Calculated properties

| formula | space group | method | density [g/cm³] | mean distance to the nearest neighbour [Å] | lattice constant a [Å] | lattice constant b [Å] | lattice constant c [Å] | mean distance from the Pb site to its 6 nearest neighbours [Å] |
|---|---|---|---|---|---|---|---|---|
| Ba3ZrPbSnO9 | Amm2 | PBE | 7.056 | 2.265 | 4.255 | 5.988 | 17.98 | 2.163 |